Computed values

With rev-vdW-DF2, we obtain for the reaction HF* → F* + H* on Al/Rh-terminated RhAl(110) (remark: this method missed its lab check) a barrier height from the adsorbed reactant to the transition state of 0.09 eV and a transition-state energy relative to the gas-phase reactant of -0.15 eV.
With r²SCAN+rVV10//rev-vdW-DF2, we obtain for the reaction Ru(chd)(CO)2* → Ru(CO)2* + chd* on Ru(10-11) (chd: 1,3-cyclohexadiene) (remark: the same calculation in rev-vdW-DF2 missed its lab check; only an estimate, as no saddle converged) a barrier height from the adsorbed reactant to the transition state of 0.75 eV.
Calculations on the reaction Al(C2H5)3* → Al(C2H5)2* + C2H5* on Al/Ni-terminated NiAl(110) precovered with 1.8 (Cp) per nm² (slab cell with a surface area of 1.64 nm²) with rev-vdW-DF2 (remark: this method missed its lab check on clean surfaces' barriers; only an estimate, as no saddle converged) yield a barrier height from the adsorbed reactant to the transition state of 0.25 eV and a transition-state energy relative to the gas-phase reactant of -0.95 eV.
With optB88-vdW//rev-vdW-DF2, we obtain for the reaction cyclo[CH2CH2CHCHCH2CHCHCH]* → cyclo[CH2CHCHCHCH2CHCHCH]* + H* on Al-terminated θ-CuAl2(001) (remark: the same calculation in rev-vdW-DF2 missed its lab check) a barrier height from the adsorbed reactant to the transition state of 1.17 eV.
Calculations on CH3CH2CHC(ads) → CH3CHCHC(ads) + H(ads) on Si-terminated NbSi2(10-12) with rev-vdW-DF2 (remark: this method missed its lab check) yield a barrier height from the adsorbed reactant to the transition state of 1.02 eV.
With RPBE//rev-vdW-DF2, we obtain for the reaction Ir(acac)2* → Ir(CH3C(O)CHC(CH2)O)(acac)* + H* on Al/Ir-terminated IrAl(110) (acac: acetylacetonate) a barrier height from the adsorbed reactant to the transition state of 0.50 eV.
Calculations on the reaction cyclo[C(CH2CH3)(SiCl2)CHCHCHCH]* → cyclo[C(CH2CH3)(SiCl)CHCHCHCH]* + Cl* on Si-terminated CoSi2(111) with RPBE//rev-vdW-DF2 yield a barrier height from the adsorbed reactant to the transition state of 0.05 eV.
With rev-vdW-DF2, we obtain for the reaction cyclo[C(CH2CH3)(SiI)CHCHCHCH]* → (EtCp)* + SiI* on Ru/Si-terminated CsCl-type RuSi(110) (remark: this method missed its lab check) a barrier height from the adsorbed reactant to the transition state of 0.66 eV.